Computed values

| compound | case | functional | SiBr center-of-mass kinetic energy along the surface normal at 9.43 fs [eV] | SiBr center-of-mass kinetic energy along the surface normal at 19.32 fs [eV] | SiBr center-of-mass kinetic energy along the surface normal at 29.53 fs [eV] | SiBr center-of-mass kinetic energy along the surface normal at 40.14 fs [eV] | SiBr center-of-mass kinetic energy along the surface normal at 53.14 fs [eV] | SiBr center-of-mass kinetic energy along the surface normal at 64.96 fs [eV] |
|---|---|---|---|---|---|---|---|---|
| clean Si(100)-p(2×2) buckled-dimer surface after addition of 5.1 Br atoms per nm² | recoil ejection of SiBr from the surface, individual trajectory after a 17.2 eV surface-normal kick toward the vacuum on SiBr as a whole, linked to the slab by 3 Si–Si bonds, its Si located 2.10 Å below the uppermost atom, 1.18 nm² cell at 0 K | r²SCAN molecular dynamics | 16.24 | 14.13 | 11.96 | 10.87 | 9.93 | 9.22 |